{"formula": "Sc3CuAl3", "sg": "Imm2, #44", "xc": "r2SCAN", "ρ × λ (worst axis) [×10⁻¹⁶ Ω m²]": 31.7, "transport spin polarization [%]": 8}
{"formula": "La2CrRh3As4", "sg": "P-4m2, #115", "xc": "r2SCAN", "net magnetization [T]": 0.19, "spin polarization at E_F [%]": 5}